formula  space group  case  functional  result
CaMg₂P₂  P-3m1, no. 164  -3.6% uniaxial deformation along [0001]  PBEsol  E(ε) − E(0) 7.669 meV per atom; longitudinal stress in uniaxial tension (+) or compression (−) -3.156 GPa
Ag₂HgBr₂I₂  P1, no. 1  +0.75% biaxial strain parallel to (010)  r2SCAN  E(ε) − E(0) 0.161 meV per atom; mean in-plane stress (negative in compression) 0.099 GPa